α-cristobalite SiO2(101) with 4.9 Q³ silanols/nm², Si atom (in H4NSi; bonded to 2 H and N, and to O of the surface) of the adsorbed product of the step O-SiH2(NEt2)* + NH3 → O-SiH2(NH2)* + HNEt2 (earlier: SiH2(NEt2)2 binds at O-H and loses NEt2 as HNEt2), at a coverage of 0.61/nm²; HSE06 ΔSCF on r²SCAN+rVV10 geometries (remark: not checked against measurements; the product may have lower forms); core-level Si 2p3/2 binding-energy shift (relative to Si bonded to 2 H and 2 N in gaseous SiH2(NEt2)2) 1.55 eV